An In atom (bonded to 5 O at 2.06 to 2.24 Å) in underdense amorphous InGaZnO4 of density 5.53 g/cm³ (defect-free, quenched sample 6) was studied in r2SCAN meta-GGA (remark: such values missed their lab check, which had only other elements; a learned potential made the glass), where its quadrupole coupling C_Q of ¹¹⁵In equals 177 MHz and its field-gradient asymmetry η equals 0.29.